Simulation summary

At the r2SCAN+rVV10 level, the La-Cu-Be compound LaCu12Be (space group No. 226) shows a formation energy of -0.10 eV atom⁻¹.
According to DFT (r2SCAN), TiF4 (titanium fluoride) (space group No. 139) has a formation energy of -3.57 eV atom⁻¹. As measured, TiF4 (Pnma) has a formation enthalpy of -392 kcal/mol.
At the r2SCAN+U level, double perovskite Ca2FeO6Re shows a formation energy of -2.49 eV atom⁻¹.
At the PBE0 level, KBiF6 (potassium bismuth fluoride) (space group No. 87) shows a formation energy of -2.27 eV atom⁻¹.
According to hybrid DFT (HSE06), CaCdO2 (calcium cadmium oxide) (space group No. 65) has a formation energy of -2.04 eV atom⁻¹.
According to DFT (r2SCAN), As2CuO6 (space group No. 12) has a formation energy of -1.16 eV atom⁻¹.
At the DFT (r2SCAN) level, Ti12O7 (titanium oxide) (space group No. 149) shows a formation energy of -2.13 eV atom⁻¹.
At the DFT (r2SCAN) level, KHg2-type Al2Sr shows a formation energy of -0.30 eV atom⁻¹.
At the r2SCAN+rVV10 level, CsRb2KS4 (cesium rubidium potassium sulfide) (space group No. 157) shows a formation energy of -1.12 eV atom⁻¹.
According to DFT (PBE), NaCeS2 (sodium cerium sulfide) (space group No. 166) has a formation energy of -1.76 eV atom⁻¹.
At the r2SCAN+U level, RaBaFe4O8 (radium barium iron oxide) (space group No. 81) shows a formation energy of -2.08 eV atom⁻¹.
At the r2SCAN+rVV10 level, Bi2Cd2Zr3S11 (bismuth cadmium zirconium sulfide) (space group No. 164) shows a formation energy of -1.16 eV atom⁻¹.